Simulation summary

Within r2SCAN, ZrTi4N2 (space group R-3m) (remark: the magnetic order is undecided) is found to have a largest atomic moment of 0.24 μB, a magnetisation of 0.00 T, a size of the spin polarisation at Fermi level of 0.00 % and a lead of parallel spins over the best other order of 0.0 meV per magnetic atom.